We ran SCAN+rVV10 on hexagonal cesium strontium antimonide (CsSrSb) in P6<sub>3</sub>/mmc, No. 194 and found that its formation energy per atom is -0.83 eV/atom.
We ran M06-SX on tetragonal Al<sub>2</sub>Cu<sub>2</sub>PtIrTi<sub>2</sub> in P-4m2, No. 115 and found that its D(E) averaged from about 0.2 eV below to about 0.2 eV above E<sub>F</sub> is 0.383 states/eV per atom.
We ran HSE06 on monoclinic palladium chromium telluride (Pd<sub>2</sub>CrTe<sub>4</sub>) in C2/m, No. 12 (spins parallel) and found that its highest spin moment of any atom is 3.207 μB.
We ran PBEsol on tetragonal cadmium mercury tin sulfide (CdHgSn<sub>2</sub>S<sub>4</sub>) in I-42m, No. 121 and found that its volume is 28.8 Å^3/atom.
When hexagonal Cu<sub>6</sub>InSn intermetallic in P-6m2, No. 187 (on the lattice of Ag6InSn) is calculated with PBEsol, the spectral reflectance at 589 nm is 70.72 %, the refractive index at a wavelength of 589 nm is 1.491, the extinction coefficient k at 589 nm is 3.763, the refractive index at a wavelength of 193 nm is 0.763 and the extinction coefficient k at 193 nm is 1.765.
We ran LDA+U on orthorhombic CuK<sub>2</sub>C<sub>2</sub>O<sub>6</sub> in Fdd2, No. 43 (at 9 GPa) and found that its total magnetic moment per atom is 0.09 μB per atom.
We ran PBEsol on cubic Ru<sub>6</sub>CoCu intermetallic in Pm-3, No. 200 and found that its volume is 13.1 Å^3/atom.
We ran PBEsol on TaRh3 in I4/mmm and found that its bulk modulus K is 289 GPa.
We ran PET-MAD-S 1.6 (machine-learned potential) on rhombohedral mercury zinc selenide (Hg<sub>3</sub>Zn<sub>2</sub>Se<sub>5</sub>) in R3m, No. 160 and found that its C<sub>44</sub> is 16.21 GPa, its VRH Poisson's ratio is 0.342, its polycrystalline longitudinal elastic wave velocity v<sub>l</sub> is 3.272 km/s, its polycrystalline shear wave velocity is 1.604 km/s and its Debye temperature from elastic constants is 179.1 K.
When C12H12Br2Cl2AuN2 in P-1 (+2.4% uniaxial strain along [100], other dimensions held) is calculated with rVV10, the D(E) averaged from about 0.4 eV below to about 0.4 eV above E<sub>F</sub> is 0.091 states/eV per atom.
When hexagonal SrCu intermetallic in P6<sub>3</sub>/mmc, No. 194 is calculated with vdW-DF-cx, the formation energy per atom is -0.02 eV/atom.
When monoclinic SnLi<sub>2</sub>GeO<sub>4</sub> in Cm, No. 8 is calculated with PBEsol, the average O-site bond length (first coordination sphere) is 1.992 Å.
We ran PBEsol+DMFT on PdO2F5 in P1 and found that its largest screened d-shell local moment in the paramagnetic phase is 0.047 μB, its highest instantaneous on-site magnetic moment of the d electrons is 1.023 μB and its ratio of the quasiparticle effective mass to the band mass is 1.004.
When CH7P7O4 in Pc (+1% biaxial strain in the (100) plane) is calculated with r²SCAN+D3(BJ) (remark: doubtful), the hole conductivity effective mass (directional harmonic mean) is 1.542 m0.
When rhombohedral La<sub>2</sub>Fe<sub>17</sub> intermetallic in R-3m, No. 166 (-1% biaxial strain in the (0001) plane) is calculated with PBEsol, the total magnetic moment per atom is 1.58 μB per atom.
We ran BEEF-vdW on monoclinic lead tin sulfide (Pb<sub>5</sub>SnS<sub>6</sub>) in P2/m, No. 10 and found that its volume is 27.4 Å^3/atom.
We ran r2SCAN on HfZrTi2Cu4Si8 in I4mm (+1.5% shear strain between [110] and [001]) and found that its average nearest-neighbor distance is 2.496 Å, its min. Ti–1NN distance is 2.635 Å and its longest Ti bond length in the first coordination shell is 2.898 Å.
When CaPdMg6 in P4/mmm is calculated with PBEsol, the formation energy per atom is -0.10 eV/atom.
When trigonal MoSiGe in P3<sub>2</sub>12, No. 153 (+1.5% biaxial strain in the (11-20) plane, other dimensions held) is calculated with r2SCAN, the average nearest-neighbor distance is 2.633 Å, the min. Ge–1NN distance is 2.630 Å and the longest Ge bond length in the first coordination shell is 2.788 Å.
We ran PBEsol on Fe5IrSi2 in P-4m2 and found that its formation energy per atom is -0.40 eV/atom.
When monoclinic Pd<sub>4</sub>InGa<sub>5</sub> intermetallic in Cm, No. 8 (+4.5% shear strain between [010] and [100]) is calculated with r2SCAN, the D(E) averaged from about 0.2 eV below to about 0.2 eV above E<sub>F</sub> is 0.262 states/eV per atom, the strain energy is 4.554 meV atom⁻¹ and the σ<sub>shear</sub> is 1.941 GPa.
We ran PBEsol on tetragonal ZrTa<sub>2</sub>Fe<sub>3</sub> intermetallic in P4/mmm, No. 123 (+2.4% biaxial strain in the (001) plane) and found that its unit cell dimension a is 3.115 Å, its c-axis lattice parameter is 9.080 Å, its density ρ is 11.70 g/cm3, its average nearest-neighbor distance is 2.642 Å, its min. Fe–1NN distance is 2.611 Å and its longest Fe bond length in the first coordination shell is 3.115 Å.
When orthorhombic oxygen in Cmcm, No. 63 is calculated with DD-RSH-CAM, the computed electronic band gap is 2.52 eV.
We ran PBEsol on orthorhombic barium gallium antimonide (Ba<sub>2</sub>GaSb<sub>2</sub>) in Cmc2<sub>1</sub>, No. 36 and found that its volume is 36.9 Å^3/atom.